Simulation summary

crystal; case; theory; remark; out-of-plane IR intensity per cell [km/mol]
OH-terminated α-cristobalite SiO2(101) with 4.9 single Si-OH groups per nm²; "band of the Si-O stretch of OH bonded to Si (the higher in wavenumber of 2 such; 3 modes per cell) at the reacting site after the step O-SiMe3* + Sn(NMe2)4 → O-Sn(NMe2)3* + SiMe3(NMe2) (earlier: SiMe3(NMe2) binds at O-H and loses NMe2 as HNMe2), cell covering 1.6 square nanometres"; PBEsol; "not checked against measurements; the product may have lower forms"; 200